First-principles data

Ta₂Si (ditantalum silicide) (I4/mcm, #140), unsupported Ø 0.84 nm nanowire with [110] axial orientation, made, wire stoichiometry Ta₂₀Si₁₀, 30 atoms in the 1D unit cell | RPBE on rescaled r2SCAN geometries (remark: partly reconstructed from the ideal cut) | largest local magnetic moment on any atom: 0.16 Bohr magnetons | minimum atomic magnetic moment m_min (negative when opposite to the largest moment): -0.03 Bohr magnetons | sum of local magnetic moments per 30-atom cell: 0.62 Bohr magnetons
TiAl (P4/mmm), free-standing 1.39 nm thick (111) film, indices of the four-atom cell, 6 atomic layers | PBEsol on rescaled r2SCAN geometries (remark: a lower magnetic state may have been missed) | largest local magnetic moment on any atom: 0.59 Bohr magnetons | minimum atomic magnetic moment m_min (negative when opposite to the largest moment): -0.02 Bohr magnetons | sum of local magnetic moments per 12-atom cell: 1.40 Bohr magnetons
Co (cobalt) (Fm3̄m, #225), unsupported Ø 1 nm nanowire with [100] axial orientation, made, 26 atoms per unit cell | r2SCAN on rescaled PBEsol geometries (remark: a lower magnetic state may have been missed) | largest local magnetic moment on any atom: 2.07 Bohr magnetons | minimum atomic magnetic moment m_min (negative when opposite to the largest moment): 1.84 Bohr magnetons | sum of local magnetic moments per 26-atom cell: 50.40 Bohr magnetons
GaAs (gallium arsenide) (F4̄3m, #216), cleavage fracture along a (110) sheet of H_i defects, Ga and As outermost on both fracture surfaces, cleaved across a 2.00 Å interplanar gap, 4.4 H atoms/nm² in the plane (1 per primitive planar cell), neutral supercell | r2SCAN (remark: the guests' form in the crystal is probably only metastable) | largest local moment μ_max for a cleavage gap opened by 0.45 Å without relaxation: 0.14 Bohr magnetons | largest local moment μ_max for a cleavage gap opened by 0.65 Å without relaxation: 0.10 Bohr magnetons | largest local moment μ_max for a cleavage gap opened by 0.9 Å without relaxation: 0.08 Bohr magnetons | largest local moment μ_max for a cleavage gap opened by 1.4 Å without relaxation: 0.17 Bohr magnetons | largest local moment μ_max for a cleavage gap opened by 2.2 Å without relaxation: 0.18 Bohr magnetons | maximum local magnetic moment at large rigid separation: 0.18 Bohr magnetons
MoP (molybdenum phosphide) (P6̄m2, #187), freestanding (112̄0) thin film (t = 0.65 nm), thickness: 4 atomic layers, adsorbate: N (ordered, top side only), coverage: 5.6 atoms/nm² | r2SCAN (remark: magnetic here, unlike the bulk, perhaps spuriously; functionals differ widely on its moments) | largest local magnetic moment on any atom: 1.38 Bohr magnetons | minimum atomic magnetic moment m_min (negative when opposite to the largest moment): -0.03 Bohr magnetons | sum of local magnetic moments per 9-atom cell: 2.06 Bohr magnetons
Os-Al compound Os₂Al₃ (I4/mmm, #139), unsupported Ø 1.06 nm nanowire with [100] axial orientation, made, wire stoichiometry Al₁₂Os₈, 20 atoms in the 1D unit cell | r2SCAN (remark: magnetic here, unlike the bulk, perhaps spuriously; functionals differ widely on its moments) | largest local magnetic moment on any atom: 0.83 Bohr magnetons | minimum atomic magnetic moment m_min (negative when opposite to the largest moment): -0.02 Bohr magnetons | sum of local magnetic moments per 20-atom cell: 1.67 Bohr magnetons
Ru₂Si (ruthenium silicide) (Pnma, #62), freestanding (100) thin film (t = 0.7 nm), 16-atomic-layer slab, Ru-terminated on both sides, unrelaxed spacing of 0.18 Å to the subsurface Si layer | PBEsol on rescaled r2SCAN geometries (remark: functionals differ widely on its moments) | largest local magnetic moment on any atom: 0.00 Bohr magnetons
Mo (molybdenum) (Im3̄m, #229), (100) cleavage through a layer of substitutional Ti on Mo sites, 2.52 Ti atoms/nm² (1 per 4 primitive surface cells), charge-neutral supercell, cleaved between atomic layers 1.58 Å apart | r2SCAN (remark: r2SCAN probably overstates the clean faces' magnetism) | largest local moment μ_max for a cleavage gap opened by 2.2 Å without relaxation: 0.93 Bohr magnetons | maximum local magnetic moment at large rigid separation: 1.16 Bohr magnetons
Ta2N (P-3m1), free-standing 1.15 nm diameter [2-1-10] nanowire, 24 atoms per repeat, as Ta16N8 | RPBE on rescaled r2SCAN geometries | largest local magnetic moment on any atom: 0.37 Bohr magnetons | minimum atomic magnetic moment m_min (negative when opposite to the largest moment): -0.34 Bohr magnetons | sum of local magnetic moments per 24-atom cell: 0.34 Bohr magnetons
Ru (ruthenium) (P6₃/mmc, #194), (0001) cleavage through a layer of substitutional Mn on Ru sites, 3.95 Mn atoms/nm² (1 per 4 primitive surface cells), charge-neutral supercell, cleaved between atomic layers 2.13 Å apart | r2SCAN (remark: r2SCAN probably overstates the clean faces' magnetism) | largest local moment μ_max for a cleavage gap opened by 2.2 Å without relaxation: 3.67 Bohr magnetons | maximum local magnetic moment at large rigid separation: 3.67 Bohr magnetons
Mo₂N (dimolybdenum nitride) (I4₁/amd, #141), freestanding (100) thin film (t = 0.21 nm), thickness of 1 atomic plane | r2SCAN (remark: magnetic here, unlike the bulk, perhaps spuriously) | largest local magnetic moment on any atom: 2.12 Bohr magnetons | minimum atomic magnetic moment m_min (negative when opposite to the largest moment): -2.12 Bohr magnetons | sum of local magnetic moments per 6-atom cell: 0.00 Bohr magnetons